ZrMo$_2$ Laves phase by r2SCAN → electronic DOS in a window of about ±0.2 eV centered on the Fermi energy 0.515 states/eV per atom
Na2Ti2Sb2O (space group I4/mmm), +1.2% biaxial strain in the (001) plane by PBEsol → electronic DOS in a window of about ±0.2 eV centered on the Fermi energy 0.593 states/eV per atom, spin polarization around the Fermi energy -5.89 %, highest spin moment of any atom 0.085 Bohr magnetons
trigonal GeTiSSe$_3$ (space group P3m1), at 3 gigapascals by rev-vdW-DF2 → electronic DOS in a window of about ±0.2 eV centered on the Fermi energy 0.291 states/eV per atom
Mo2ReS5Se, 2D sheet by LDA → electronic DOS in a window of about ±0.2 eV centered on the Fermi energy 0.484 states/eV per atom
trigonal TaNbWC$_3$ (space group P3m1) by PBEsol (remark: doubtful: the k-mesh, or the interpolation on it, may be too coarse) → electronic DOS in a window of about ±0.2 eV centered on the Fermi energy 0.394 states/eV per atom
SiC (space group Pmma) by PBE → electronic DOS in a window of about ±0.2 eV centered on the Fermi energy 0.218 states/eV per atom, average v$_F$ 7.554 10⁵ m/s
fluorite-type NiSi$_2$, [001] axis strained uniaxially by +2.4% by PBE → electronic DOS in a window of about ±0.2 eV centered on the Fermi energy 0.303 states/eV per atom, average v$_F$ 6.860 10⁵ m/s, total energy per atom referenced to zero strain 1.737 meV/atom, σ$_{uniaxial}$ (tensile > 0) 1.862 GPa
orthorhombic Mn$_5$FeSn$_2$ (space group Amm2), (010) biaxial strain, ε = +1.2% by PBE → electronic DOS in a window of about ±0.2 eV centered on the Fermi energy 0.869 states/eV per atom, spin polarization around the Fermi energy 7.41 %, highest spin moment of any atom 1.825 Bohr magnetons, total energy per atom referenced to zero strain 3.425 meV/atom, average in-plane stress (σ$_{xx}$ + σ$_{yy}$)/2 (tensile > 0) 3.263 GPa
β-tin Si (space group I41/amd) by PBEsol → electronic DOS in a window of about ±0.2 eV centered on the Fermi energy 0.357 states/eV per atom, average v$_F$ 12.79 10⁵ m/s
hexagonal PtAu (space group P$\bar{6}$m2) by PBEsol → electronic DOS in a window of about ±0.2 eV centered on the Fermi energy 0.518 states/eV per atom, average v$_F$ 7.126 10⁵ m/s
HfNi2Si2 (space group I4/mmm) by RPBE → electronic DOS in a window of about ±0.2 eV centered on the Fermi energy 0.521 states/eV per atom
FeCrSi2 (space group P21), +1.5% uniaxial strain along [100] by PBEsol → electronic DOS in a window of about ±0.2 eV centered on the Fermi energy 0.929 states/eV per atom, spin polarization around the Fermi energy 2.69 %, highest spin moment of any atom 0.405 Bohr magnetons, total energy per atom referenced to zero strain 2.267 meV/atom, σ$_{uniaxial}$ (tensile > 0) 4.221 GPa
hexagonal MoReS$_4$ (space group P$\bar{6}$m2) by vdW-DF → electronic DOS in a window of about ±0.2 eV centered on the Fermi energy 0.588 states/eV per atom
tetragonal In$_2$AsN (space group P$\bar{4}$m2), (001) biaxial strain, ε = -1% by r²SCAN+rVV10 (remark: doubtful) → electronic DOS in a window of about ±0.2 eV centered on the Fermi energy 0.114 states/eV per atom
orthorhombic Mn$_2$FePtNi$_4$ (space group Pmm2) by LDA → electronic DOS in a window of about ±0.2 eV centered on the Fermi energy 1.272 states/eV per atom, spin polarization around the Fermi energy 23.99 %, highest spin moment of any atom 3.033 Bohr magnetons
As (space group Pm-3m) by revPBE → electronic DOS in a window of about ±0.2 eV centered on the Fermi energy 0.447 states/eV per atom, average v$_F$ 15.61 10⁵ m/s